Computed values

Y6Co2Pt (Immm) by r2SCAN -> states at the Fermi level per eV per atom of its element (Y 4d) 0.81, states at the Fermi level per eV per atom of its element (Co 3d) 0.56, states at the Fermi level per eV per atom of its element (Pt 5d) 0.11
Nb4W5Mo (P4/mmm) by r2SCAN -> states at Fermi level with spin-orbit coupling 0.43 per eV per atom